{"formula": "interface of GaAs with Al0.8125Ga0.1875P0.625Sb0.375 on GaAs(001)", "xc": "HSE06+SOC", "CBM of Al0.8125Ga0.1875P0.625Sb0.375 relative to GaAs [eV]": 0.083, "VBM of GaAs relative to Al0.8125Ga0.1875P0.625Sb0.375 [eV]": -0.009, "calculated energy gap of GaAs [eV]": 1.304, "calculated energy gap of Al0.8125Ga0.1875P0.625Sb0.375 [eV]": 1.378}
{"formula": "interface of MgS with AlP1−xSbx (x = 0.3125) on GaAs(110)", "xc": "HSE06+SOC", "remark": "this method failed a lab check: barrier for electrons", "CBM of AlP0.6875Sb0.3125 relative to MgS [eV]": -0.388}
{"formula": "interface of Si with Si0.84375Ge0.0625Sn0.09375 on Si(001)", "xc": "HSE06+SOC", "CBM of Si0.84375Ge0.0625Sn0.09375 relative to Si [eV]": -0.022, "VBM of Si relative to Si0.84375Ge0.0625Sn0.09375 [eV]": -0.456, "calculated energy gap of Si [eV]": 1.123, "calculated energy gap of Si0.84375Ge0.0625Sn0.09375 [eV]": 0.645}
{"formula": "AlP/In0.8125Al0.1875As0.25P0.75 on GaAs(001)", "xc": "HSE06+SOC", "CBM of In0.8125Al0.1875As0.25P0.75 relative to AlP [eV]": 0.256, "VBM of AlP relative to In0.8125Al0.1875As0.25P0.75 [eV]": -0.592, "calculated energy gap of AlP [eV]": 1.886, "calculated energy gap of In0.8125Al0.1875As0.25P0.75 [eV]": 1.550}
{"formula": "interface of InP with In0.8125Ga0.1875As0.375P0.625 on InP(110)", "xc": "HSE06+SOC", "CBM of In0.8125Ga0.1875As0.375P0.625 relative to InP [eV]": -0.135, "VBM of InP relative to In0.8125Ga0.1875As0.375P0.625 [eV]": -0.202, "calculated energy gap of InP [eV]": 1.384, "calculated energy gap of In0.8125Ga0.1875As0.375P0.625 [eV]": 1.047}
{"formula": "NaTaO3/NaSbO3 on NaSbO3(001)", "xc": "a dielectric-dependent hybrid+SOC", "remark": "this method failed a lab check: barrier for electrons", "CBM of NaSbO3 relative to NaTaO3 [eV]": -1.230}
{"formula": "interface of CdS1−xSex (x = 0.4375) with ZnSe1−xTex (x = 0.4375) on InP(001)", "xc": "HSE06+SOC", "CBM of ZnSe0.5625Te0.4375 relative to CdS0.5625Se0.4375 [eV]": 0.928, "VBM of CdS0.5625Se0.4375 relative to ZnSe0.5625Te0.4375 [eV]": -0.740, "calculated energy gap of CdS0.5625Se0.4375 [eV]": 1.697, "calculated energy gap of ZnSe0.5625Te0.4375 [eV]": 1.885}
{"formula": "interface of Si0.46875Ge0.46875Sn0.0625 with Ge1−xSnx (x = 0.09375) on Ge(001)", "xc": "HSE06+SOC", "CBM of Ge0.90625Sn0.09375 relative to Si0.46875Ge0.46875Sn0.0625 [eV]": 0.150, "VBM of Si0.46875Ge0.46875Sn0.0625 relative to Ge0.90625Sn0.09375 [eV]": -0.467, "calculated energy gap of Si0.46875Ge0.46875Sn0.0625 [eV]": 0.776, "calculated energy gap of Ge0.90625Sn0.09375 [eV]": 0.459}
{"formula": "β-Ga2O3/β-Al0.75In0.25GaO3 on β-Ga2O3(001)", "xc": "a dielectric-dependent hybrid+SOC", "CBM of β-Al0.75In0.25GaO3 relative to β-Ga2O3 [eV]": 0.443, "calculated energy gap of β-Ga2O3 [eV]": 5.041, "calculated energy gap of β-Al0.75In0.25GaO3 [eV]": 5.496}
{"formula": "interface of Al0.375Ga0.625P0.8125Sb0.1875 with GaAs0.75P0.125Sb0.125 on GaAs(001)", "xc": "HSE06+SOC", "CBM of GaAs0.75P0.125Sb0.125 relative to Al0.375Ga0.625P0.8125Sb0.1875 [eV]": -0.054, "VBM of Al0.375Ga0.625P0.8125Sb0.1875 relative to GaAs0.75P0.125Sb0.125 [eV]": -0.369, "calculated energy gap of Al0.375Ga0.625P0.8125Sb0.1875 [eV]": 1.608, "calculated energy gap of GaAs0.75P0.125Sb0.125 [eV]": 1.185}
{"formula": "Hg0.375Mg0.625Se/Hg0.25Mg0.75S0.3125Se0.6875 on InP(001)", "xc": "HSE06+SOC", "CBM of Hg0.25Mg0.75S0.3125Se0.6875 relative to Hg0.375Mg0.625Se [eV]": 0.303, "VBM of Hg0.375Mg0.625Se relative to Hg0.25Mg0.75S0.3125Se0.6875 [eV]": 0.370, "calculated energy gap of Hg0.375Mg0.625Se [eV]": 1.692, "calculated energy gap of Hg0.25Mg0.75S0.3125Se0.6875 [eV]": 2.365}
{"formula": "MgSe0.0625Te0.9375/CdS0.0625Te0.9375 on MgTe(001)", "xc": "HSE06+SOC", "CBM of CdS0.0625Te0.9375 relative to MgSe0.0625Te0.9375 [eV]": -1.009, "VBM of MgSe0.0625Te0.9375 relative to CdS0.0625Te0.9375 [eV]": -0.696, "calculated energy gap of MgSe0.0625Te0.9375 [eV]": 2.895, "calculated energy gap of CdS0.0625Te0.9375 [eV]": 1.189}